Simulation summary

Within DFT-PBE, ordered Nb0.5Ta0.5C (P4/mmm, no. 123) is found to have a formation energy from the elements of -0.64 eV/atom.
InScO3 (R3m) was studied in DFT-r2SCAN (remark: doubtful), where its directional harmonic mean hole mass ⟨1/mh*⟩⁻¹ equals 0.777 m_0.
Li2AuGa (F-43m, no. 216) was studied in DFT-PBEsol, where its N(E) within ~0.2 eV of EF equals 0.295 states/eV per atom, its mean magnitude of the group velocity on the Fermi surface equals 10.42 10⁵ m/s, its directionally averaged bare plasma frequency equals 7.704 eV and its direction-averaged ρλ equals 8.935 10⁻¹⁶ Ω m².
Within DFT-PBEsol, ordered NiSi0.25Ge0.75 (Pm, no. 6) (+1% biaxial strain parallel to (001)) is found to have a mean atomic volume of 12.9 Å^3/atom.